Computed values

crystal	case	theory	remark	result
In-site vacancy near the interface of Al2O3 atop In-terminated InP(001)	1.2 Å into the InP from interface 1, the upper cation-terminated (001) face of InP against Al2O3, at a site bonded to 2 O + 2 P, Fermi level at the VBM of InP, against tetragonal In	r²SCAN	one site in one model; includes a wider rearrangement of the stack; not converged with the cell's size; not checked against measurements	ΔHf (q = +1) 1.57 eV
cyclo[CCCH2CH2CHCHCH2CH2] adsorbed on Ir(100)	-	optB88-vdW//rev-vdW-DF2	the same calculation in rev-vdW-DF2 missed its lab check	E_f (vs. CH4(g), H2(g)) 5.79 eV
Ta(CH3)2(NH)Cl2 adsorbed on N-terminated ε-TaN(10-11)	-	RPBE//rev-vdW-DF2	the same calculation in rev-vdW-DF2 missed its lab check; some starts fell apart, so it may be short-lived	formation energy (reference states: Ta(s), CH4(g), HCl(g), NH3(g), H2(g)) -2.37 eV
N on hfac-precovered Rh(111) (1.3 hfac nm⁻²)	1.57 nm² cell, hfac: hexafluoroacetylacetonate	optB88-vdW//rev-vdW-DF2	the same calculation in rev-vdW-DF2 missed its lab check on clean surfaces	E_f (vs. NH3(g), H2(g)) 0.39 eV
nitrogen substituting for oxygen near the interface of amorphous SiO2 on amorphous InGaZnO4	1.3 Å into the amorphous InGaZnO4 from interface 1, at a site bonded to 1 Ga + 2 In, Fermi level at the VBM of amorphous InGaZnO4, against N2 molecules and O2 molecules	HISS	one site in one model; includes a wider rearrangement of the stack; an unsure charge correction; not checked against measurements	ΔHf (q = +4) -5.07 eV
F on O's site in amorphous Ga-Zn oxide (Ga:Zn = 2:1)	mean over sites, Fermi level at the conduction band minimum, against ½F2 and ½O2	HISS	a learned potential made the glass; not checked against measurements	charged-state formation energy (q = +1) 0.31 eV; charged-state formation energy (q = -1) 0.29 eV
HCO adsorbed on Ru(0001) precovered with 1.3 hfac per nm²	1.59 nm² cell, hfac: hexafluoroacetylacetonate	optB88-vdW//rev-vdW-DF2	the same calculation in rev-vdW-DF2 missed its lab check on clean surfaces	ΔE_form with CH4, H2O and H2 gases as the energy reference 1.06 eV
CHCCHCHC on η2-CuAl(001) with mixed Al/Cu termination (cell axes ordered b < c < a)	-	rev-vdW-DF2	this method missed its lab check	E_f (vs. CH4(g), H2(g)) 6.72 eV
Al(acac)Cl adsorbed on Al-terminated NiAl(100)	acac: acetylacetonate	rev-vdW-DF2	this method missed its lab check	formation energy (reference states: Al(s), CH4(g), H2O(g), HCl(g), H2(g)) -0.62 eV
H_i near the interfaces of the Hf0.5Zr0.5O2/SiO2/Si(001) stack	0.7 Å into the amorphous SiO2 from interface 2, the first interface of SiO2 with Hf0.5Zr0.5O2, bonded to 1 O at charge +1, bonded to 1 Si at charge -1, Fermi level at the VBM of Si, against H2 molecules	HSE	one site in one model; not checked against measurements	ΔHf (q = +1) -0.45 eV
CH3C(CH)C(CH)CH3 on the Al/Ru-terminated (110) surface of RuAl	-	r²SCAN+rVV10//rev-vdW-DF2	the same calculation in rev-vdW-DF2 missed its lab check; the slab's lower magnetic state isn't used	E_f (vs. CH4(g), H2(g)) 5.08 eV
oxygen interstitial near the interface between monoclinic HfO2(001) and amorphous SiO2	5.2 Å into the amorphous SiO2 from interface 2, bonded to 1 O + 2 Si at charge +1, bonded to 2 Si at charge -2, Fermi level at the VBM of monoclinic HfO2, against O2 molecules	HSE	one site in one model; not checked against measurements	ΔHf (q = +1) 1.58 eV; ΔHf (q = 0) 1.37 eV; ΔHf (q = -1) 4.33 eV
a Si vacancy near the interface of SiO2 on relaxed Si0.75Ge0.25(001)	1.2 Å into the Si0.75Ge0.25 from interface 1, at a site bonded to 1 Ge + 1 O + 2 Si, Fermi level at the VBM of Si0.75Ge0.25, against Si	HISS	one site in one model; includes a wider rearrangement of the stack; its rebonding leaves an atom further out short of a bond; not checked against measurements	ΔHf (q = 0) 3.02 eV
Ti(CH2)(CH3) on a C54 TiSi2(131) surface terminated by both Si and Ti atoms (indexed with a < b < c)	-	r²SCAN+rVV10//rev-vdW-DF2	the same calculation in rev-vdW-DF2 missed its lab check	energy of formation from Ti(s), CH4(g) and H2(g) -0.09 eV
SiH3SiHSiH3 on Si-precovered (11.8 nm⁻²), Si-terminated TaSi2(10-12)	A = 1.53 nm²	r²SCAN+rVV10//rev-vdW-DF2	the same calculation in rev-vdW-DF2 missed its lab check on clean surfaces	E_f (vs. SiH4(g), H2(g)) -1.20 eV
interstitial hydrogen near the interface between GeO2 and Ge(001)	1.9 Å into amorphous GeO2 from interface 2, bonded to 1 O at charge +1 and to 1 Ge at charge -1, EF at the Ge VBM, H2 molecule reference	r²SCAN	one site in one model; its rebonding leaves an atom further out short of a bond; not checked against measurements	ΔHf (q = -1) 1.00 eV